Calculated properties

[r2SCAN meta-GGA] Rb2Fe3S4 [Ibam]: atomic volume = 22.9 Å³ per atom
[r2SCAN meta-GGA] LiTi₂Cu₄In [R-3m, #166]: atomic volume = 14.0 Å³ per atom
[r2SCAN meta-GGA] Y₃NiSi₃ [Imm2, #44]: atomic volume = 20.4 Å³ per atom
[r2SCAN+U] LiV₂O₄ [P2/m, #10]: magnetic moment per atom = 0.00 μB per atom
[r2SCAN meta-GGA] TlAgTe₂ [I-42d, #122]: centroid of the occupied silver d states = -4.01 eV
[r2SCAN+U] PbFe₂O₄ [P1, #1]: magnetic moment per atom = 0.00 μB per atom
[r2SCAN meta-GGA] CsRuSe₂ [C2/m, #12]: formation energy per atom = -0.73 eV atom⁻¹
[r2SCAN+rVV10] Sn₂Ta₂O₃F₈ [P-1, #2]: magnetic moment per atom = 0.00 μB per atom
[r2SCAN+rVV10] LiHoS₂ [R-3m, #166]: shear elastic modulus = 35 GPa, Young's modulus (Y) = 87 GPa
[r2SCAN+U] Fe2OF4 [Cc]: calculated lowest direct bandgap = 2.54 eV
[r2SCAN+U] Ba₂CrF₆ [P-1, #2]: formation energy per atom = -3.70 eV atom⁻¹
[r2SCAN+rVV10] Cu₂CdTiTe₄ [P-42m, #111]: calculated energy gap = 1.29 eV
[r2SCAN+U] MnRuF₈ [C222₁, #20]: formation energy per atom = -2.19 eV atom⁻¹
[HSE06 hybrid DFT] Ba₂Zn₂TiN₄ [P4₂/mcm, #132]: calculated lowest direct bandgap = 3.10 eV
[HSE06 hybrid DFT] LiCaAlF6 [P31c]: magnetic moment per atom = 0.00 μB per atom
[r2SCAN+U+rVV10 fit to orders, mean field] CrVO3(OH) [Pm]: mean-field Curie temperature from energy mapping = 226 K
[r2SCAN+U] VHPO₄ [Cmcm, #63]: largest local moment = 2.04 Bohr magnetons, volume magnetization μ0M = 0.00 T, FM stabilisation energy against the most favourable competing order = -489 meV per magnetic atom
[r2SCAN meta-GGA] Mn₂O(AsO₄) [C2/c, #15]: maximum altermagnetic spin splitting = 0.29 eV, average altermagnetic (AM) splitting of opposite-spin bands = 0.072 eV, energy gain of the most stable altermagnetic configuration over the lowest non-altermagnetic one = 0.0 meV per magnetic atom
[PBEsol+DMFT at 600 K with a fixed double counting] FeNbI₆ [P-31m, #162], double counting: fixed, kelvin: 600: magnetic-ion contribution to the states at the poorer edge of the DMFT gap (0 if there is no gap or a wide band sets it) = 0.0 %
[DFT (PBE)] SrPt₂ [Fd-3m, #227]: atomic volume = 20.4 Å³ per atom
[r2SCAN+rVV10] AcCuCl₄ [P-6, #174]: magnetic moment per atom = 0.00 μB per atom
[r2SCAN+rVV10] LuCuSe2 [P3m1]: calculated energy gap = 1.39 eV
[r2SCAN+D3] OH₂SCl₄ [P1, #1]: theoretical density = 2.02 g cm⁻³
[r2SCAN+U] Ni19O20 [P-3m1] (remark: the magnetic order is undecided): largest local moment = 1.87 Bohr magnetons, volume magnetization μ0M = 0.13 T, absolute spin polarisation at the Fermi level = 6 %
[r2SCAN+U] Ca₂FeWO₆ [P-1, #2]: magnetic moment per atom = 0.00 μB per atom
[r2SCAN meta-GGA] NbNiGe [Pnma]: shear elastic modulus = 78 GPa, Young's modulus (Y) = 208 GPa
[r2SCAN+rVV10] NiMn₂P₃O₉F₃ [P2₁2₁2₁, #19]: magnetic moment per atom = 0.00 μB per atom
[r2SCAN meta-GGA] CrNiSi [Imma, #74]: shear elastic modulus = 124 GPa, Young's modulus (Y) = 299 GPa
[r2SCAN meta-GGA] CsMnCu3Au4 [Cm]: theoretical density = 10.33 g cm⁻³, energy above the convex hull of competing phases = 94 meV per atom, atomisation energy per atom = 3.37 eV atom⁻¹, total DOS at the Fermi energy = 0.28 per eV per atom
[r2SCAN meta-GGA] Sr₂La₂Cr₃MoO₁₂ [C2/m, #12]: theoretical density = 6.28 g cm⁻³, energy above the convex hull of competing phases = 14 meV per atom, atomisation energy per atom = 6.05 eV atom⁻¹
[DFT (PBE)] Gd₂RhPd₃Sn₂ [Pn-3m, #224]: theoretical density = 10.26 g cm⁻³, energy above the convex hull of competing phases = 40 meV per atom, atomisation energy per atom = 4.60 eV atom⁻¹, total DOS at the Fermi energy = 0.56 per eV per atom
[DFT (PBE)] Na₃ICl₂ [C2/c, #15]: bulk elastic modulus = 16 GPa